Simulation summary

Calculations on the reaction O-H* + Hf(MeCp)2Me(OMe) → O-Hf(MeCp)2Me* + MeOH (Hf(MeCp)2Me(OMe) = methoxo(methyl)bis(methylcyclopentadienyl)hafnium) on TiN(111) covered by a complete O layer continuing the N sublattice, with H on one third of the O atoms (1.62 nm² surface unit cell) with r2SCAN+rVV10 yield a length of the new Hf-O bond in the product of 2.43 Å.